| compound | space group | system | method | remark | result |
|---|---|---|---|---|---|
| MoWTaAs3 | R3 | same cell size and shape as TaWMoP3 | GAM | - | density of states within about 0.2 eV of the Fermi energy 0.441 states/eV per atom |
| InBPSb | P21/m | - | OFR2 | - | density of states within about 0.2 eV of the Fermi energy 0.362 states/eV per atom |
| V3NbC4 | Pmm2 | - | DFT-r2SCAN | - | density of states within about 0.2 eV of the Fermi energy 0.615 states/eV per atom |
| Ba2V2Se2OF2 | I4/mmm | - | PBEsol+SOC | not the ground state | density of states within about 0.2 eV of the Fermi energy 0.593 states/eV per atom; largest local spin magnetic moment μ_spin 2.097 Bohr magnetons; maximum magnitude of the site-projected orbital moment 0.011 Bohr magnetons |
| BaCaCu | P4/nmm | on the lattice of BaCaZn | vdW-DF-cx | - | density of states within about 0.2 eV of the Fermi energy 1.018 states/eV per atom |
| SnAgCu | P4/nmm | same cell size and shape as CuInSn | BEEF-vdW | - | density of states within about 0.2 eV of the Fermi energy 0.450 states/eV per atom |
| Zn2Ni2NbTi | P-3m1 | - | DFT-PBEsol | - | density of states within about 0.2 eV of the Fermi energy 0.430 states/eV per atom; Voigt–Reuss–Hill shear modulus 78.44 GPa; E_Hill 204.2 GPa; C11 307.3 GPa; C12 127.5 GPa; C13 89.83 GPa |
| MoTaNb2 | Pmmm | - | DFT-HSE06 | - | density of states within about 0.2 eV of the Fermi energy 0.875 states/eV per atom; Fermi velocity averaged over the Fermi surface 6.949 10⁵ m/s |